| compound | space group | method | critical temperature for superconductivity with Coulomb parameter μ* = 0.10 [K] | critical temperature for superconductivity with Coulomb parameter μ* = 0.16 [K] |
|---|---|---|---|---|
| YMg2ZrAu4 | P4/mmm, No. 123 | r2SCAN | 2.3 | 1.2 |